Calculated properties

tetragonal ScZr₂Pd₉ (P4/mmm)
functional: DFT-r2SCAN
Sc 3d orbital occupancy per atom: 1.7
mean energy of the filled scandium 3d states measured from the Fermi level: -2.73 eV
Zr 4d orbital occupancy per atom: 2.8
mean energy of the filled zirconium 4d states measured from the Fermi level: -3.25 eV
Pd 4d orbital occupancy per atom: 9.3
mean energy of the filled palladium 4d states measured from the Fermi level: -3.18 eV

monoclinic Hf₂NbSe₆ (C2/m)
functional: r2SCAN+rVV10
g(EF): 0.35 per eV per atom

monoclinic RbAu(SeO₄)₂ (C2/m)
functional: DFT-r2SCAN
Vzz(Rb): 5.27 ×10²¹ V/m²
EFG asymmetry parameter η at the Rb site: 0.04
Rb quadrupolar coupling constant CQ (absolute value): 17.0 MHz
position of the highest-frequency peak in the rubidium NQR spectrum: 8.51 MHz
Vzz(Se): -12.0 ×10²¹ V/m²
EFG asymmetry parameter η at the Se site: 0.47

RhIr5Ga6 (Cmmm)
functional: DFT-r2SCAN
ε2 at 3 eV excluding the intraband (Drude) term: 13
ε2 at 5 eV excluding the intraband (Drude) term: 6.2

trigonal CaBeO₂ (P3₁21)
functional: DFT-r2SCAN
energy above the ground-state hull: 33 meV per atom
E_coh: 5.96 eV/atom
crystallographic density Dx: 3.21 g/cm³

orthorhombic CaY₄Sb₅ (Immm)
functional: r2SCAN+rVV10
R(450 nm): 32 %
R(550 nm): 31 %
R(633 nm): 33 %
R(650 nm): 34 %

monoclinic LaYCrN₄ (P2₁/m)
functional: DFT-r2SCAN
b-axis electron effective mass: 1.1 mₑ
electron effective mass at 4° from the c axis: 1.9 mₑ
electron effective mass m* along a direction tilted 4° from the reciprocal axis a*: 5.8 mₑ

monoclinic Li₂LaNpTe₄ (P2/m)
functional: r2SCAN+rVV10
energy separation to the next valence band of the same spin: 0.13 eV

Hf2Ir (Fd-3m)
functional: DFT-r2SCAN
modulus of rigidity (G): 52.9 GPa
E-modulus: 143 GPa
Poisson's ratio ν: 0.36
crystallographic density Dx: 15.5 g/cm³
B: 167 GPa
A^U: 0.05

cubic La₄GaSe₃ (Pm-3m)
functional: r2SCAN+rVV10
absorption cross section per unit volume of a small sphere in water from 400 to 700 nm: 26 μm²/μm³
absorption cross section per unit volume of a small sphere in water from 700 to 1350 nm: 11 μm²/μm³

orthorhombic SrPtGa₂Ge (Imm2)
functional: DFT-r2SCAN
bare conduction-electron plasma energy Ep: 4.94 eV
minimum Drude plasma frequency over polarization directions: 4.27 eV
ħω of the lowest plasmon: 13.88 eV
solar absorptance αs (opaque): 43 %
daylight transmittance of a 10 nm film: 21 %
spectral width of the hyperbolic regime: 0.00 eV

hexagonal CaLa₁₁ (P6/mmm)
functional: DFT-r2SCAN
Vzz(Ca): 0.24 ×10²¹ V/m²
EFG asymmetry parameter η at the Ca site: 0.00
Ca quadrupolar coupling constant CQ (absolute value): 0.235 MHz
position of the highest-frequency peak in the calcium NQR spectrum: 0.050 MHz